Calculated properties

monoclinic CdZnSe$_4$ (space group P2$_1$/c), shear strain of +2.25% between the [001] and [010] directions | CHGNet 0.3.0+D3(BJ) (machine-learned potential) | elastic strain energy 0.233 meV atom⁻¹ | stress in shear 0.124 GPa
tetragonal PdSc$_2$Sb$_3$ (space group P$\bar{4}$m2), +1.5% (001) biaxial strain | DFT (r2SCAN) (remark: doubtful) | elastic strain energy 4.667 meV atom⁻¹
rhombohedral Sr$_2$NaKCl$_6$ (space group R3), +1.5% strain applied along the [11$\bar{2}$0] axis | DFT (PBEsol) | elastic strain energy 0.361 meV atom⁻¹ | σ (uniaxial, tension positive) 0.298 GPa
monoclinic niobium diphosphide (space group C2/m), -2% (010) biaxial strain | SG4 | elastic strain energy 17.46 meV atom⁻¹ | mean in-plane normal stress in the tension-positive convention -9.014 GPa
Hg3MgS4 (space group Amm2), +3.6% shear strain between [001] and [010] | DFT (PBEsol) | elastic strain energy 2.368 meV atom⁻¹ | stress in shear 0.855 GPa
triclinic NiMo$_2$W$_2$ (space group P1), ε$_{biax}$ = +1.5% in the (001) plane, all other strains zero | EAM (force field) | elastic strain energy 11.70 meV atom⁻¹ | mean in-plane normal stress in the tension-positive convention 8.033 GPa
Au3Cu2 (space group P-3m1), +2.4% uniaxial strain along [11-20] | DFT (PBEsol) (remark: doubtful) | elastic strain energy -0.824 meV atom⁻¹
orthorhombic NiLa$_4$O$_8$ (space group Cmmm), +0.5% strain applied along the [001] axis | DFT (r2SCAN) | elastic strain energy 0.123 meV atom⁻¹ | σ (uniaxial, tension positive) 0.683 GPa
triclinic silicon(IV) oxide (space group P1), +2% strain applied along the [100] axis | PET-OMat-S+D3(BJ) (machine-learned potential) | elastic strain energy 2.228 meV atom⁻¹ | σ (uniaxial, tension positive) 2.127 GPa
orthorhombic Ni$_2$Pt$_2$CoFe$_3$ (space group Pmmm), uniaxial strain ∥ [100]: +1.5%, transverse dimensions constant | EAM (force field) | elastic strain energy 1.766 meV atom⁻¹ | σ (uniaxial, tension positive) 3.172 GPa
hexagonal barium titanium selenide, +1% strain applied along the [0001] axis | DFT (r2SCAN) | elastic strain energy 0.609 meV atom⁻¹ | σ (uniaxial, tension positive) 0.905 GPa
tetragonal Zr$_2$Al$_2$TeSe (space group P4mm), +2% (110) biaxial strain | PET-OMat-S (machine-learned potential) | elastic strain energy 3.796 meV atom⁻¹ | mean in-plane normal stress in the tension-positive convention 1.497 GPa